1. Nb6/W(110), putative global minimum, unreacted with the surface: DFT (PBEsol) (remark: the same calculation in r2SCAN+rVV10 missed its lab check; the program warned about an electronic state) cluster binding energy per atom with respect to atoms in vacuum (> 0 if bound) 7.67 eV
2. α-quartz SiO2, arsenic-on-silicon substitution paired with a boron-on-silicon substitution, charge -1, spin 1/2, about C1 symmetry, nucleus: O with 1 Si at 1.60 Å and 1 As at 1.89 Å, 1.89 Å from the atom with the most spin: HSE06 hybrid DFT (remark: this charge is never the stable one) ¹⁷O principal hyperfine coupling constant (smallest in magnitude) -117 MHz, ¹⁷O HFC principal value Aii (second largest in magnitude) -118 MHz, ¹⁷O principal hyperfine coupling constant (largest in magnitude) -227 MHz, core spin-polarisation contribution to A_iso(¹⁷O) 28.5 MHz